Simulation summary

compound & symmetry & case & method & remark & result \\
\hline
4H-SiC & P63mc & vanadium (V, which isn't a vacancy) on Si's site next to a vacancy of C, 4H polytype, charge +1, spin 1, on the hexagonal site of C and the hexagonal site of Si, about C3v symmetry, nucleus: Si with 4 C at 1.86 to 1.90 Å, 3.09 Å from the atom with the most spin, mean of 6 alike & DD-PBE0 on HSE06 geometries & - & ∫(ρ↑ − ρ↓) dV over the atom's Voronoi cell 0.008 electrons \\
Si & - & zinc–chromium defect pair (Zn$_{\mathrm{Si}}$–Cr$_{\mathrm{i}}$), charge +1, spin 3/2, about C3v symmetry, nucleus: Si with 4 Si at 2.35 to 2.37 Å, 6.03 Å from the atom with the most spin, mean of 6 alike & HSE & may be spin-contaminated & ∫(ρ↑ − ρ↓) dV over the atom's Voronoi cell -0.019 electrons; s contribution to the site's PAW-sphere spin magnetisation -0.001 electrons; p-projected spin magnetization within the atom's PAW sphere -0.008 electrons; N$_{d}$↑ − N$_{d}$↓ in the atom's PAW sphere -0.001 electrons \\
hexagonal La2O3 & P-3m1 & Co on La's site, charge -1, spin 3/2, about C3v symmetry, nucleus: Co with 4 O at 2.00 to 2.08 Å, part of the defect and with the most spin & PBEsol on HSE06 geometries & - & ∫(ρ↑ − ρ↓) dV over the atom's Voronoi cell 2.514 electrons \\
Si2N2O & Cmc21 & F on O's site next to N on O's site, charge +1, spin 1/2, about Cs symmetry, nucleus: Si with 4 N at 1.70 to 1.74 Å, 1.7 Å from the atom with the most spin, mean of 2 alike & PBEsol on HSE06 geometries & - & ∫(ρ↑ − ρ↓) dV over the atom's Voronoi cell 0.003 electrons \\
GaN (gallium nitride) & - & iron–nitrogen defect pair (Fe$_{\mathrm{Ga}}$–N$_{\mathrm{i}}$), charge 0, spin 2, about Cs symmetry, nucleus: Fe with 5 N at 1.77 to 2.06 Å, part of the defect and with the most spin & DD-PBE0 on HSE06 geometries & - & ∫(ρ↑ − ρ↓) dV over the atom's Voronoi cell 3.388 electrons \\
HfZrO$_{4}$ (hafnium zirconium oxide) & Pc & tungsten–vacancy defect pair (W$_{\mathrm{Hf}}$–V$_{\mathrm{O}}$), polar orthorhombic phase, Hf and Zr in alternate (001) planes, charge -1, spin 1/2, on the O site with 1 Hf and 2 Zr at a mean 2.11 Å, about C1 symmetry, nucleus: Hf with 7 O at 2.04 to 2.25 Å, 3.43 Å from the atom with the most spin & PBEsol on HSE06 geometries & this charge is never the stable one; the ground state is unsure & ∫(ρ↑ − ρ↓) dV over the atom's Voronoi cell 0.004 electrons \\
GaP (gallium phosphide) & - & cadmium–magnesium defect pair (Cd$_{\mathrm{Ga}}$–Mg$_{\mathrm{Ga}}$), charge -1, spin 1/2, about Cs symmetry, nucleus: P with 3 Ga at 2.33 to 2.35 Å and 1 Mg at 2.48 Å, 3.89 Å from the atom with the most spin & r2SCAN on HSE06 geometries & - & ∫(ρ↑ − ρ↓) dV over the atom's Voronoi cell 0.073 electrons \\
monoclinic HfO$_{2}$ & P2$_{1}$/c & lutetium–titanium defect pair (Lu$_{\mathrm{Hf}}$–Ti$_{\mathrm{Hf}}$), charge 0, spin 1/2, about C1 symmetry, nucleus: Hf with 7 O at 2.04 to 2.27 Å, 2.27 Å from the atom with the most spin & r2SCAN on HSE06 geometries & - & ∫(ρ↑ − ρ↓) dV over the atom's Voronoi cell -0.011 electrons \\
hafnon (HfSiO$_{4}$) & - & lanthanum–vacancy defect pair (La$_{\mathrm{Hf}}$–V$_{\mathrm{O}}$), charge -2, spin 1/2, about Cs symmetry, nucleus: Hf with 7 O at 2.10 to 2.28 Å, with the most spin & r2SCAN on HSE06 geometries & - & ∫(ρ↑ − ρ↓) dV over the atom's Voronoi cell 0.386 electrons \\
rutile (TiO$_{2}$) & - & osmium-on-titanium substitution (Os$_{\mathrm{Ti}}$), charge +1, spin 3/2, about D2h symmetry, nucleus: Ti with 6 O at 1.93 to 2.00 Å, 3.59 Å from the atom with the most spin, mean of 4 alike & PBEsol on HSE06 geometries & - & ∫(ρ↑ − ρ↓) dV over the atom's Voronoi cell 0.026 electrons \\
GaAs (gallium arsenide) & - & gallium–zinc defect pair (Ga$_{\mathrm{As}}$–Zn$_{\mathrm{Ga}}$), charge 0, spin 1/2, about Cs symmetry, nucleus: Ga with 1 Ga at 2.40 Å and 3 As at 2.44 to 2.49 Å, 2.4 Å from the atom with the most spin & HSE & probably depends on the cell's size & ∫(ρ↑ − ρ↓) dV over the atom's Voronoi cell -0.003 electrons; s contribution to the site's PAW-sphere spin magnetisation -0.005 electrons; p-projected spin magnetization within the atom's PAW sphere -0.007 electrons; N$_{d}$↑ − N$_{d}$↓ in the atom's PAW sphere 0.005 electrons \\
InP (indium phosphide) & - & phosphorus–phosphorus defect pair (P$_{\mathrm{In}}$–P$_{\mathrm{In}}$), charge -1, spin 1/2, about C1 symmetry, nucleus: In with 4 P at 2.55 to 2.58 Å, 4.41 Å from the atom with the most spin & PBEsol on HSE06 geometries & this charge is never the stable one & ∫(ρ↑ − ρ↓) dV over the atom's Voronoi cell 0.028 electrons \\
alpha-Al$_{2}$O$_{3}$ & - & hafnium–lanthanum defect pair (Hf$_{\mathrm{Al}}$–La$_{\mathrm{Al}}$), charge +2, spin 1/2, about C1 symmetry, nucleus: Hf with 6 O at 1.99 to 2.08 Å, part of the defect, 5.39 Å from the atom with the most spin & HSE & - & ∫(ρ↑ − ρ↓) dV over the atom's Voronoi cell 0.000 electrons \\
diamond-cubic Ge & Fd-3m & interstitial Co, at the measured lattice, charge +1, spin 1, about Td symmetry, nucleus: Ge with 4 Ge at 2.44 to 2.45 Å, 4.98 Å from the atom with the most spin, mean of 4 alike & DD-PBE0 on HSE06 geometries & - & ∫(ρ↑ − ρ↓) dV over the atom's Voronoi cell -0.001 electrons \\
m-ZrO$_{2}$ & - & nitrogen–titanium defect pair (N$_{\mathrm{O}}$–Ti$_{\mathrm{Zr}}$), charge +2, spin 1/2, on the O site with 3 Zr at a mean 2.09 Å, about C1 symmetry, nucleus: Zr with 7 O at 2.07 to 2.28 Å, 3.12 Å from the atom with the most spin & r2SCAN on HSE06 geometries & - & ∫(ρ↑ − ρ↓) dV over the atom's Voronoi cell 0.008 electrons \\
AlN (aluminum nitride) & - & carbon–titanium defect pair (C$_{\mathrm{N}}$–Ti$_{\mathrm{Al}}$), charge +1, spin 1/2, about C3v symmetry, nucleus: Al with 4 N at 1.89 to 1.90 Å, 4.32 Å from the atom with the most spin, mean of 6 alike & DD-PBE0 on HSE06 geometries & - & ∫(ρ↑ − ρ↓) dV over the atom's Voronoi cell 0.002 electrons \\
beta-Si$_{3}$N$_{4}$ & - & carbon–germanium defect pair (C$_{\mathrm{Si}}$–Ge$_{\mathrm{Si}}$), charge -1, spin 1/2, about C1 symmetry, nucleus: Si with 4 N at 1.72 to 1.75 Å, 2.75 Å from the atom with the most spin & PBEsol on HSE06 geometries & - & ∫(ρ↑ − ρ↓) dV over the atom's Voronoi cell 0.011 electrons \\